First-principles data

Q: What does r2SCAN give for NaTaO2 (space group No. 194)?
A: The bulk modulus B_0 is 172 GPa.

Q: What does PBEsol give for AgNb2Te4 (space group No. 12)?
A: The bulk modulus B_0 is 65 GPa.

Q: What does r²SCAN+rVV10 give for Ni4Pt5 (space group No. 12)?
A: The bulk modulus B_0 is 243 GPa.

Q: What does r2SCAN give for YNi4B (space group No. 191)?
A: The bulk modulus B_0 is 174 GPa.

Task: estimate the r2SCAN result for LaAg4Zn2 (space group I4/mmm).
Answer: bulk modulus B_0 86 GPa

Q: What does r²SCAN+rVV10 give for Sc5Hf5Si6 (space group Amm2)?
A: The bulk modulus B_0 is 112 GPa.

Task: estimate the r²SCAN+rVV10 result for CsPt2Te3 (space group No. 166).
Answer: bulk modulus B_0 27 GPa

Task: estimate the r2SCAN result for Y2FeCrO6 (space group P21/c).
Answer: bulk modulus B_0 200 GPa

Task: estimate the r²SCAN+rVV10 result for Pd4Al (space group P213).
Answer: bulk modulus B_0 185 GPa

Q: What does r2SCAN give for Hf7MoO16 (space group No. 1)?
A: The bulk modulus B_0 is 230 GPa.

Q: What does r2SCAN give for Cu16NiFe7Sn8Se32 (space group No. 8)?
A: The bulk modulus B_0 is 64 GPa.

Task: estimate the r²SCAN+rVV10 result for GaAlO2 (space group No. 166).
Answer: bulk modulus B_0 181 GPa

Task: estimate the r2SCAN result for Nb4VSe8 (space group No. 194).
Answer: bulk modulus B_0 74 GPa

Task: estimate the r2SCAN result for Zr2CoNi (space group No. 225).
Answer: bulk modulus B_0 137 GPa

Task: estimate the r²SCAN+U result for ZnNi4O5 (space group No. 12).
Answer: bulk modulus B_0 209 GPa

Task: estimate the r2SCAN result for Bi2Pt2O7 (space group Fd-3m).
Answer: bulk modulus B_0 199 GPa